Computed values

When AlMe2Cl adsorbed on α-cristobalite SiO2(101) with 4.9 Si-H per nm² (intact molecule, surface coverage 0.61 nm^-2) is calculated with r²SCAN+rVV10, the shortest bond from adsorbate Al to surface O is 2.12 Å, the largest change in Al-Cl bond length on adsorption is 0.038 Å and the largest change in Al-C bond length on adsorption is 0.019 Å.
When AlCl3/Si(111):OH, with each top-layer Si bonded to a single OH (intact molecule, surface coverage 0.87 nm^-2) is calculated with r²SCAN+rVV10 (remark: an idealized termination), the shortest bond from adsorbate Al to surface O is 1.83 Å, the shortest hydrogen bond (O-H···Cl, from the surface's H to the acceptor) is 2.19 Å and the largest change in Al-Cl bond length on adsorption is 0.086 Å.